formula, symmetry, system, functional, remark, result
O on N's site with added H near the interface of pseudomorphic Al0.25Ga0.75N on GaN(0001), -, "4.2 Å inside GaN from interface 1, Al0.25Ga0.75N/GaN on the (0001) Ga face", HISS, one site in one model; the passivant doesn't stay bonded at the defect; not checked against measurements, "energy change upon passivation, with atoms supplied by or released as H2 molecules and the Fermi energy at the center of the GaN bandgap (negative when exothermic) 1.24 eV"
amorphous In-Zn oxide (In:Zn = 1:2), -, "Zn atom (bonded to 4 O; 3.44 Å from the defect) at interstitial H (charge -1; as a hydroxyl; nearest metals Zn at 2.3 Å, Zn at 2.4 Å, In at 2.8 Å, Zn at 3.0 Å and In at 3.0 Å)", r2SCAN meta-GGA, "not checked against measurements; a learned potential made the glass; it may ionize in a larger cell; metals trap two of the electrons, and in HSE06 such forms are almost never as stable as charge +1; without the cell's charged background, about 0.2 eV higher per unit of positive charge; with the core hole its sign may differ", initial-state Zn 1s core-level binding energy shift relative to the Zn average in the defect-free film 0.04 eV; change in the atom's initial-state Zn 1s binding energy on introducing the defect -0.07 eV
formation of 2 NH2* from N2H4* on Mo(110) with acac preadsorbed at an areal density of 2.3 nm⁻², -, "1.75 nm² cell, acac: acetylacetonate", optB88-vdW//rev-vdW-DF2, the same calculation in rev-vdW-DF2 missed its lab check on clean surfaces' barriers; the layer has a lower arrangement that the search missed; any barrier to entering the layer is left out, "E_a,app (from the gas-phase reactant) -1.43 eV"
the gas-phase silylation Co(tmeda)Cl2 + SiHCl3 → Co(SiCl3)(tmeda)Cl + HCl, -, tmeda: tetramethylethylenediamine, ωB97X-D3(BJ), -, "ΔS‡ at 298 K and 1 bar, quartet path, relative to separated reactants -176.2 J/(mol K); ΔZPE‡ (quartet path, from separated reactants) -4.0 kJ/mol"
zircon (ZrSiO4), -, "V_O center, overall spin moment 1 μB when the defect charge is +1, 0 μB when it is 0", DD-r²SCAN + one-dimensional multiphonon theory with HSE06 coupling, "one charge is never the lowest (negative U); other routes probably dominate; such values missed their lab check badly, and real capture can be far faster", σ_n(T = 300 K) for direct multiphonon capture of an electron at a defect of charge +1 7.9e-24 cm²
AlOs, Pm-3m, "vacancy-assisted Co migration, replacing aluminum, with an aluminum-site vacancy as its partner", PBEsol on r²SCAN geometries, not checked against measurements; in the lowest pair an atom of Os has filled the Al vacancy and left its own site empty, binding energy of the solute–vacancy pair (positive values mean binding) 0.33 eV
SiO2 on Si0.75Ge0.25(001) with the in-plane lattice parameter of the Si0.75Ge0.25 fixed to that of Si, -, "Si dangling bond (backed by two Si and one Ge, a centre of the Pb family) near the interface, 0.9 Å into the Si0.75Ge0.25 from interface 1, total charge 0, reaction: Si• + H2S → Si-SH + H", RPBE + transition-state theory with a kT/h prefactor, "one path at one site in one model; the released atom ends up bonded, not free; not checked against measurements", "log10 of the zero-point-energy-corrected forward reaction frequency in Hz (s⁻¹) at 125 °C 10.2; log10 of the zero-point-energy-corrected forward reaction frequency in Hz (s⁻¹) at 400 °C 11.6; log10 k_r (s⁻¹, ZPE-corrected, T = 125 °C) 4.8; log10 k_r (s⁻¹, ZPE-corrected, T = 400 °C) 8.3"
isolated slab with 6 metal-atom layers built from bulk ferroelectric Pca21 ZrO2 in the (001) orientation, -, "polarization along c, 1×2 surface cell, positive and negative polar surfaces bearing 2 OH⁻ and 2 H⁺ respectively, Ba-doped (1 on Zr sites, with 1 O vacancy, per 53 Å² cell), dopants in the surface cation layer on the negative side", PBEsol on r²SCAN+rVV10 geometries, not checked against measurements; includes a lasting rearrangement of the host; sensitive to the arrangement of H, change in vacuum-level discontinuity on dopant incorporation (surface with positive polarization charge minus surface with negative polarization charge) -0.55 eV
"fluorinated α-Al2O3(0001), with 15.3 bridging F per nm²", -, "recoil ejection of F from the surface, kick 25° from the outward normal at a random open azimuth to the F atom, which has 2 F-Al bonds to the surface and is outermost, 1.37 nm² cell at 0 K", r²SCAN molecular dynamics, not checked against measurements, E_th for recoil ejection 9.27 eV; recoil-threshold to frozen-atom-removal energy ratio 1.18
the gas-phase protolysis WO(CH3O)F3 + CH3OH → WO(CH3O)2F2 + HF, -, -, PBE0-D3(BJ)//ωB97X-D3(BJ), the same calculation in ωB97M-V missed its lab check on activation energies; the saddle lies below the separated products, activation enthalpy ΔH‡ at 298 K for the singlet pathway from isolated reactants -10.2 kJ/mol
InN (P63mc) at a doping level of 2.0×10²¹ cm⁻³ (6.25% substitution of In by C), -, "neutral dopants repeated periodically, r2SCAN lattice constants of the undoped host, site symmetry m (C_s), SOC neglected", LAK on r²SCAN geometries, "not checked against measurements; the host is distorted throughout the cell; the mass is rough, as the band is strongly mixed", "Fermi-surface band velocity as a fraction of the undoped band's, corrected for folding by the dopant superlattice 0.85"
bare Pt(111) slab, -, "Mo atom (bonded to 6 C) of intact adsorbed Mo(CO)6, areal coverage of 0.94 per square nanometer", PBEsol ΔSCF on r²SCAN+rVV10 geometries, "its lab check passed, but had no case like this; its calibration, in a metal, may not carry over; at best metastable, as a reacted form is lower; less sure for a transition metal in a compound", "Mo 3d5/2 BE (vs. E_F, one-point calibration to experiment) 227.82 eV"
bare C54-phase TiSi2(001), -, "surface Ti atom (bonded to H and 8 Si, and to C of the adsorbate; level with the adsorbate-free surface's top heavy atom) beside intact adsorbed Ta(NtBu)(NEt2)3, areal coverage of 0.64 per square nanometer", r²SCAN ΔSCF on r²SCAN+rVV10 geometries, "its lab check passed, but had no case like this; the thin slab distorts; the surface is metastable, as it has a lower form; partly dissociated, with a bond stretched by over 18%; at best metastable, as a reacted form is lower; a bond of the surface opens", ΔBE(Ti 2p3/2) vs. the substrate peak 0.39 eV; initial-state Ti 2p3/2 chemical shift referenced to the substrate signal 0.72 eV; final-state contribution to the Ti 2p3/2 core-level shift relative to the substrate peak -0.33 eV
As substituting for Ga near the interface of HfO2 on GaAs(110), -, "7.1 Å into the GaAs from interface 2, the lower (110) face of GaAs against HfO2, at a site bonded to 4 As, Fermi level at the VBM of GaAs, against grey As and α-Ga", r2SCAN meta-GGA, one site in one model; not checked against measurements, E^f (q = +2) 1.89 eV; E^f (q = +1) 2.00 eV; E^f (q = 0) 2.50 eV; E^f (q = -1) 3.85 eV; E^f (q = -2) 5.01 eV
a-InGaZnO (In:Ga:Zn = 1:3:6), -, "Zn atom (bonded to 4 O; 2.14 Å from the defect) at an O vacancy (charge 0; the missing O was bonded to 1 In, 1 Ga and 2 Zn; nearest metals In at 1.6 Å, Ga at 1.9 Å, Zn at 2.1 Å, Zn at 2.1 Å and Zn at 3.5 Å)", r2SCAN meta-GGA, such values missed their lab check; a learned potential made the glass, C_Q(⁶⁷Zn) 42.9 MHz; electric field gradient asymmetry parameter 0.09
Mo3Si, Pm-3n, "Ca_Si center, Δμ_i ≤ 0 and vacancy E_f ≥ 0 as the only bounds on the rich limits, no limits from other compounds", PBEsol on r²SCAN geometries, not checked against measurements, "Ca impurity formation energy in the Mo-rich limit, referenced to bulk Ca 3.75 eV; Ca impurity formation energy in the Si-rich limit, referenced to bulk Ca 5.23 eV"
AlN, -, "(Mg_Al–Zr_Al) defect complex, charge -1, spin 1/2, about Cs symmetry, nucleus: Mg with 4 N at 2.00 to 2.07 Å, part of the defect, 2.94 Å from the atom with the most spin", r²SCAN on HSE06 geometries, the isotropic part lacks core polarization, ²⁵Mg isotropic hyperfine coupling constant 0.29 MHz; b(²⁵Mg) = (A∥ − a)/2 0.16 MHz
dissociation of Co(CO)3(NO)* into Co(CO)3* and NO* on the Al/Co-terminated CoAl(110) surface precovered with 17.6 Co atoms per nm², -, 0.91 nm² surface supercell, optB88-vdW//rev-vdW-DF2, the same calculation in rev-vdW-DF2 missed its lab check on clean surfaces' barriers; no saddle was found on the path; the clean surface's value is doubtful, "coverage-induced shift of the proposed path's energy maximum (vs. clean surface, gas-phase reference) -0.36 eV"
clean amorphous InGaZnO4 surface, -, "C atom (in a molecule with no bond to the surface; bonded to 2 F and 2 C; one of 4 alike) of intact adsorbed octafluorocyclobutane, areal coverage of 0.86 per square nanometer", r²SCAN+rVV10, "one small patch, and a learned potential made the glass", C-F bond length (min) 1.32 Å; max. C-F bond distance 1.35 Å; C–C bond length 1.58 Å; vertical position with respect to the top non-H surface atom prior to adsorption 1.0 Å
the gas-phase insertion AlCl3 + GeH2 → Al(GeH2Cl)Cl2, -, -, r²SCAN-D4//ωB97X-D3(BJ), the same calculation in ωB97M-V missed its lab check on activation energies, relative enthalpy ΔH of the singlet TS in step 2 of 2 at 298 K (separated reactants as zero) -118.5 kJ/mol
beta-Si3N4, P6_3/m, "Ir_Si center, charge 0, spin 1/2, about Cs symmetry, nucleus: N with 3 Si at 1.72 Å, 4.41 Å from the atom with the most spin", HSE06 hybrid DFT, -, ¹⁴N A-tensor eigenvalue of smallest magnitude 2.88 MHz; intermediate-magnitude principal value of the ¹⁴N hyperfine tensor 2.95 MHz; ¹⁴N hyperfine A-tensor eigenvalue with the largest absolute value 5.40 MHz; core contribution to A_iso(¹⁴N) -0.73 MHz
Ir on Nb's site in amorphous NbN, -, mean over sites, PBEsol on r²SCAN geometries, not checked against measurements; a learned potential made the glass; some hops end in hardly any well; some hops don't start from their lowest state; sites were chosen for an easy hop of the host's atom, "ΔE_a vs Nb self-diffusion, vacancy hop (barrier difference − binding) 0.23 eV"
hydroxylated monoclinic HfO2(-111) slab carrying 2.3 bridging and 2.3 terminal OH groups per square nanometer, -, "band of the scissor of CH2 bonded to two C (one mode per cell) at the reacting site after the step O-H* + Ru(EtCp)(dmpd) → O-Ru(EtCp)* + Hdmpd (dmpd = 2,4-dimethylpentadienyl), 1.3 nm² supercell", rev-vdW-DF2, such values missed their lab check in r2SCAN+rVV10; the product may have lower forms, vibrational frequency in the harmonic approximation 1410 cm⁻¹
H2O2 on hydroxylated β-Ga2O3(010) with 5.8 nm⁻² terminal and 5.8 nm⁻² bridging OH, -, "adsorbed without dissociation, 0.73/nm²", r²SCAN+rVV10, -, "shortest bond from adsorbate O to surface Ga 2.25 Å; H-bond distance (shortest), adsorbate O-H donor, H···O acceptor 1.73 Å; largest Δr(O–H) upon adsorption 0.032 Å; maximum change in O–O bond length upon adsorption 0.008 Å"
gaseous RhBr3, -, name: rhodium tribromide, G0W0@ωB97X-D3(BJ)//ωB97X-D3(BJ), not checked against measurements; a ground state's spin is unsure, "binding energy of occupied level 1 counted down from the HOMO, degenerate levels counted once 9.7 eV; binding energy of occupied level 2 counted down from the HOMO, degenerate levels counted once 9.9 eV; binding energy of occupied level 3 counted down from the HOMO, degenerate levels counted once 10.4 eV; binding energy of occupied level 4 counted down from the HOMO, degenerate levels counted once 11.0 eV; binding energy of occupied level 5 counted down from the HOMO, degenerate levels counted once 12.5 eV; binding energy of occupied level 6 counted down from the HOMO, degenerate levels counted once 12.9 eV"
zinc-blende InP, F-43m, "C on P's site next to Cd on In's site, charge -1, spin 1/2, about C3v symmetry, nucleus: P with 4 In at 2.55 to 2.61 Å, 3.93 Å from the atom with the most spin, mean of 3 alike", r²SCAN on HSE06 geometries, -, spin-up minus spin-down electron count in the atom's Voronoi cell 0.043 electrons
GaAs, -, "(Se_As–V_Ga) defect complex, charge 0, spin 1, about Cs symmetry, nucleus: As with 4 Ga at 2.45 to 2.48 Å, 4.09 Å from the atom with the most spin, mean of 2 alike", r²SCAN on HSE06 geometries, the ground state is unsure; the isotropic part lacks core polarization; in a test radical the isotropic part was over 25% off the all-electron value, Fermi contact hyperfine constant of ⁷⁵As 15.5 MHz; ⁷⁵As anisotropic HFCC (A∥ − A_iso)/2 8.53 MHz
GaAlAs2 (P-4m2) with Zn on 6.25% of the Ga sites (6.8×10²⁰ cm⁻³), -, "ordered alloy, periodic array of neutral dopants, at the undoped r2SCAN lattice, no spin-orbit coupling", HSE06 on r²SCAN geometries, not checked against measurements, "energy of the VBM above the Fermi level for the undoped host at the same hole concentration, assuming rigid bands 0.188 eV; rigid-band DOS at E_F of the host at the same p-type carrier concentration 5.7e+21 per eV per cm³"
TaB2, P6/mmm, "interstitial Cl, under 1 bar of Cl2, if no compound forms", RPBE on rescaled r²SCAN geometries, "not checked against measurements; the real crystal is probably full of vacancies, unlike this ideal one; the small cell strains the interstitial, raising its energy", log₁₀ solubility of Cl (Cl/host atomic ratio) at 100 °C -155.1; log₁₀ solubility of Cl (Cl/host atomic ratio) at 400 °C -88.3; log₁₀ solubility of Cl (Cl/host atomic ratio) at 800 °C -57.3
amorphous SiO2 with a surface OH density of 4.1 nm⁻², -, "band of the O-H stretch of OH bonded to Si (2 modes per cell) at the reacting site before the step O-H* + SiMe3(NC4H8) → O-SiMe2(NC4H8)* + CH4, 1.5 nm² supercell", r²SCAN+rVV10, "not checked against measurements; one small patch, and a learned potential made the glass", surface-normal component of the infrared intensity per cell 110 km/mol
rhombohedral YOF, -, "Ir_Y center, at the chemical-potential limit giving the lowest formation energy, Δμ(Ir) = 0 eV, Δμ(Y) = -7.77 eV (elemental references)", r²SCAN with HSE06 band edges, an unsure finite-size correction; not checked against measurements, ΔE_f(q = +4) with the Fermi energy at the VBM -2.49 eV
reaction Al(C2H5)3* → Al(C2H5)2* + C2H5* on Al-terminated γ-TiAl(110) precovered with 8.8 Cl per nm², -, 1.37 nm² surface supercell, harmonic transition-state theory on rev-vdW-DF2, "this method missed its lab check on clean surfaces' barriers; the surface itself rearranges; the layer rearranges into a lower form than its reference; an adsorbed state may be short-lived; counts from the reactant's rearranged layer; the top may be too high, as its layer is in a higher form than the reactant's; the search may have missed a lower arrangement of the layer; may include a further rebuilding of the surface; the layer is metastable; may be too fast, as any rise to the separated fragments isn't counted", log₁₀ of the forward rate constant k_f (s⁻¹) at 200 °C 6.7; log₁₀ of the forward rate constant k_f (s⁻¹) at 300 °C 7.5; log₁₀ of the forward rate constant k_f (s⁻¹) at 400 °C 8.1